Ta₄Nb₃W (P4/mmm) by PET-OMat-S (machine-learned potential) (remark: without LO-TO splitting) -> highest-frequency Γ mode without LO–TO splitting 199 cm-1
InScCu₂O₂Te₂ (P4mm), under 15 GPa by r2SCAN meta-GGA (remark: without LO-TO splitting) -> highest-frequency Γ mode without LO–TO splitting 573 cm-1
MnPd₂Pb (Fm3̄m), +2.4% biaxial (001) strain at constant perpendicular cell length by DFT (PBEsol) (remark: without LO-TO splitting) -> highest-frequency Γ mode without LO–TO splitting 144 cm-1
MgPd5 (Cmmm), at 3 GPa by r2SCAN meta-GGA (remark: without LO-TO splitting) -> highest-frequency Γ mode without LO–TO splitting 269 cm-1
SrAg2GaGe (I4mm) by HSE06 hybrid DFT (remark: without LO-TO splitting) -> highest-frequency Γ mode without LO–TO splitting 203 cm-1
L12 ZrPt₃ by r2SCAN meta-GGA (remark: without LO-TO splitting) -> highest-frequency Γ mode without LO–TO splitting 171 cm-1
YRhIn2 (Cmcm), +1.6% biaxial strain in the (100) plane by CHGNet 0.3.0 (machine-learned potential) (remark: without LO-TO splitting) -> highest-frequency Γ mode without LO–TO splitting 124 cm-1
Ti₃Cr₂ (R3̄m) by r2SCAN meta-GGA (remark: without LO-TO splitting) -> highest-frequency Γ mode without LO–TO splitting 294 cm-1